formula & space group & system & theory & remark & result \\
\hline
4H-carborundum & P6_3mc, hexagonal & (Mg_{Si} + Sc_{Si}) complex, 4H polytype, charge -1, spin 1, on the hexagonal site of Si and the quasi-cubic site of Si, about C1 symmetry, nucleus: C with 3 Si at 1.82 to 1.84 Å and 1 Mg at 2.06 Å, 3.24 Å from the atom with the most spin & r2SCAN on HSE06 geometries & the ground state is unsure; in a test radical the isotropic part was over 25% off the all-electron value & isotropic ¹³C hyperfine coupling constant 11.4 MHz; anisotropic ¹³C HFC A_aniso (A∥ = A_iso + 2A_aniso) 7.07 MHz \\
diamond (carbon) & - & (Si_{C} + C_{i}) complex, charge +1, spin 1/2, about Cs symmetry, nucleus: C with 4 C at 1.51 to 1.55 Å, 2.3 Å from the atom with the most spin, mean of 2 alike & PBEsol on HSE06 geometries & - & isotropic ¹³C hyperfine coupling constant 27.4 MHz; anisotropic ¹³C HFC A_aniso (A∥ = A_iso + 2A_aniso) 4.36 MHz; spin-up minus spin-down electron count in the atom's Voronoi cell 0.033 electrons \\